{"formula": "solid Hf(C8H11)2Cl2 (C8H11 has SMILES Cc1c[c-](C)cc1C)", "case": "molecular solid, C2/c, 2 f.u. per primitive cell, assumed isostructural with the zirconium analogue", "xc": "PBE0-D4//rev-vdW-DF2", "remark": "the same calculation in rev-vdW-DF2 missed its lab check on differences between like compounds", "electronic energy change on sublimation (no vibrational terms) [kJ/mol]": 114.3, "Δ_subH at 298 K (approximated by static Δ_subE − 2RT) [kJ/mol]": 109.3, "D4 dispersion contribution to the static sublimation energy [kJ/mol]": 118.8}
{"formula": "solid Ti(C14H18)(Me)2 (C14H18 has SMILES CC1=C(C)C2=C(C)C(C)=C(C)C2=C1C)", "case": "molecular solid crystallizing in P21/c, primitive cell containing 4 formula units", "xc": "r2SCAN+rVV10//rev-vdW-DF2", "remark": "the same calculation in rev-vdW-DF2 missed its lab check on differences between like compounds", "electronic energy change on sublimation (no vibrational terms) [kJ/mol]": 110.9, "Δ_subH at 298 K (approximated by static Δ_subE − 2RT) [kJ/mol]": 105.9}
{"formula": "process 1/2 Mo2Cl10 (solid) → MoCl5 (gas)", "case": "crystalline molecular solid, Pnma symmetry, primitive-cell Z = 4", "xc": "r2SCAN+rVV10//rev-vdW-DF2", "remark": "the same calculation in rev-vdW-DF2 missed its lab check on differences between like compounds; the crystal's electronic state is unsure", "electronic energy change on sublimation (no vibrational terms) [kJ/mol]": 97.8, "subl. enthalpy (298 K) [kJ/mol]": 93.0}
{"formula": "solid B3N3H12 (SMILES [BH2-]1[NH2+][BH2-][NH2+][BH2-][NH2+]1)", "case": "molecular crystal, space group Pbcm, 4 formula units per primitive cell", "xc": "PBE0-D4//rev-vdW-DF2", "remark": "the same calculation in rev-vdW-DF2 missed its lab check on differences between like compounds", "electronic energy change on sublimation (no vibrational terms) [kJ/mol]": 116.0, "subl. enthalpy (298 K) [kJ/mol]": 111.3, "D4 dispersion contribution to the static sublimation energy [kJ/mol]": 52.4}
{"formula": "solid Rh(C6H8)(C5H4Me) (C6H8 has SMILES C1=CCCC=C1)", "case": "molecular crystal, space group P21/c, 4 formula units per primitive cell, hypothetical packing copied from the Ir analogue", "xc": "r2SCAN+rVV10//rev-vdW-DF2", "remark": "the same calculation in rev-vdW-DF2 missed its lab check on differences between like compounds", "electronic energy change on sublimation (no vibrational terms) [kJ/mol]": 106.0, "Δ_subH at 298 K (approximated by static Δ_subE − 2RT) [kJ/mol]": 101.0}
{"formula": "solid C9H27PSi3 (SMILES C[Si](C)(C)P([Si](C)(C)C)[Si](C)(C)C)", "case": "molecular solid crystallizing in P21/c, primitive cell containing 4 formula units", "xc": "r2SCAN-D4//rev-vdW-DF2", "remark": "the same calculation in rev-vdW-DF2 missed its lab check on differences between like compounds", "electronic energy change on sublimation (no vibrational terms) [kJ/mol]": 82.0, "subl. enthalpy (298 K) [kJ/mol]": 78.5, "D4 dispersion contribution to the static sublimation energy [kJ/mol]": 60.2}
{"formula": "solid C8H24GeN4O4 (SMILES CN(C)[O][Ge]([O]N(C)C)([O]N(C)C)[O]N(C)C)", "case": "molecular solid crystallizing in P-1, primitive cell containing 2 formula units", "xc": "r2SCAN+rVV10//rev-vdW-DF2", "remark": "the same calculation in rev-vdW-DF2 missed its lab check on differences between like compounds", "electronic energy change on sublimation (no vibrational terms) [kJ/mol]": 119.3, "Δ_subH at 298 K (approximated by static Δ_subE − 2RT) [kJ/mol]": 114.4}
{"formula": "solid Al(C17H30N3)(Me)2 (C17H30N3 has SMILES C1CCC(N=C([N-]C2CCCCC2)N2CCCC2)CC1)", "case": "molecular crystal, space group Pbcn, 4 formula units per primitive cell", "xc": "PBE0-D4//rev-vdW-DF2", "remark": "the same calculation in rev-vdW-DF2 missed its lab check on differences between like compounds", "electronic energy change on sublimation (no vibrational terms) [kJ/mol]": 120.5, "Δ_subH at 298 K (approximated by static Δ_subE − 2RT) [kJ/mol]": 115.6, "D4 dispersion contribution to the static sublimation energy [kJ/mol]": 139.6}
{"formula": "sublimation 1/2 Al2(tBu)4(CH5N2)2(s) → AlC9H23N2(g) (CH5N2 has SMILES C[N-]N)", "case": "ordered representation of a disordered molecular crystal, in space group P21/c, primitive cell containing 2 formula units", "xc": "r2SCAN+rVV10//rev-vdW-DF2", "remark": "the same calculation in rev-vdW-DF2 missed its lab check on differences between like compounds", "electronic energy change on sublimation (no vibrational terms) [kJ/mol]": 173.2, "Δ_subH at 298 K (approximated by static Δ_subE − 2RT) [kJ/mol]": 168.3}
{"formula": "solid Ga(C3H9OP)Cl3 (C3H9OP has SMILES CP(C)(C)=O)", "case": "molecular crystal, space group Cc, 2 formula units per primitive cell", "xc": "r2SCAN-D4//rev-vdW-DF2", "remark": "the same calculation in rev-vdW-DF2 missed its lab check on differences between like compounds", "electronic energy change on sublimation (no vibrational terms) [kJ/mol]": 119.3, "subl. enthalpy (298 K) [kJ/mol]": 115.2, "D4 dispersion contribution to the static sublimation energy [kJ/mol]": 46.6}
{"formula": "crystalline Mn(C5H5)(CO)3", "case": "molecular solid crystallizing in P21/c, primitive cell containing 4 formula units", "xc": "r2SCAN-D4//rev-vdW-DF2", "remark": "the same calculation in rev-vdW-DF2 missed its lab check on differences between like compounds", "electronic energy change on sublimation (no vibrational terms) [kJ/mol]": 79.4, "subl. enthalpy (298 K) [kJ/mol]": 72.9, "D4 dispersion contribution to the static sublimation energy [kJ/mol]": 41.9}
{"formula": "solid Zn(C13H30N3S)2 (C13H30N3S has SMILES CC(C)(C)N=S(C)(=NC(C)(C)C)[N-]C(C)(C)C)", "case": "ordered representation of a disordered molecular crystal, in space group C2/c, primitive cell containing 2 formula units", "xc": "PBE0-D4//rev-vdW-DF2", "remark": "the same calculation in rev-vdW-DF2 missed its lab check on differences between like compounds", "electronic energy change on sublimation (no vibrational terms) [kJ/mol]": 126.9, "Δ_subH at 298 K (approximated by static Δ_subE − 2RT) [kJ/mol]": 122.0, "D4 dispersion contribution to the static sublimation energy [kJ/mol]": 156.6}